Computed values

crystal & space group & case & functional & remark & E$_{form}$ [eV] \\
\hline
Zn$_{5}$Cu$_{2}$Rh & C2/m, #12 & neutral Zn vacancy defect (Vac$_\text{Zn}$) (next to 4 Cu, 2 Rh and 6 Zn), 32-atom cell, from the pure elements & LDA & doubtful: it includes the strain energy of another functional's geometry & 1.97 \\
PtSc$_{6}$Te$_{2}$ & P31m, #157 & neutral Sc self-interstitial (Sc$_\text{i}$), 27-atom cell, from the pure elements & HSE & doubtful: it includes the strain energy of another functional's geometry & 3.45 \\
ZnCuPt$_{2}$ & R-3m, #166 & neutral Cu vacancy defect (Vac$_\text{Cu}$), 36-atom cell, from the pure elements & PET-OMAD-S (machine-learned potential) & - & 1.10 \\
PbK$_{4}$F$_{6}$ & R-3c, #167 & neutral Pb vacancy defect (Vac$_\text{Pb}$), 44-atom cell, from the pure elements & HSE & doubtful: it includes the strain energy of another functional's geometry & 3.45 \\
PtRhGe & F-43m, #216 & neutral Pt-on-Rh antisite (Pt$_\text{Rh}$), 24-atom cell, from the pure elements & r²SCAN & - & 0.08 \\
Cr$_{3}$W & Fm-3m, #225 & neutral W-on-Cr antisite (W$_\text{Cr}$) (next to 8 Cr), 32-atom cell, W-rich & BEEF-vdW & doubtful: it includes the strain energy of another functional's geometry & 0.26 \\
CaMn2Bi2 & P-3m1 & neutral Mn-on-Bi antisite, 30-atom cell, from the pure elements & MACE-MPA-0 (machine-learned potential) & - & 2.66 \\
Rh$_{5}$IrS$_{8}$ & I-4m2, #119 & neutral C in an interstitial position (C$_\text{i}$), 28-atom cell, from the pure elements & r²SCAN+D3(BJ) & doubtful & 2.69 \\